gaseous TiCp2(OiPr)2 by PBE0-D3(BJ) → shortest Ti-C distance (centre to ligand) 2.417 Å, longest Ti-C distance (centre to ligand) 2.460 Å, Ti-O distance (centre to ligand) 1.844 Å, intrinsic atomic orbital charge on the central Ti 1.37 e, Bader charge on the central Ti 2.06 e
gaseous Ti(C5Me5)Cl3 by PBE0-D3(BJ) → shortest Ti-C distance (centre to ligand) 2.336 Å, longest Ti-C distance (centre to ligand) 2.352 Å, Ti-Cl distance (centre to ligand) 2.225 Å, intrinsic atomic orbital charge on the central Ti 1.18 e, Bader charge on the central Ti 1.96 e
gaseous TiCp(NH2)3 by PBE0-D3(BJ) → shortest Ti-C distance (centre to ligand) 2.345 Å, longest Ti-C distance (centre to ligand) 2.419 Å, Ti-N distance (centre to ligand) 1.907 Å, intrinsic atomic orbital charge on the central Ti 1.35 e, Bader charge on the central Ti 2.09 e
gaseous Ti(C5Me5)⁻, triplet, anion of: (pentamethylcyclopentadienyl)titanium by ωB97X-D3(BJ) (remark: a ground state's spin is unsure) → shortest Ti-C distance (center to ligand) 2.386 Å, longest Ti-C distance (center to ligand) 2.449 Å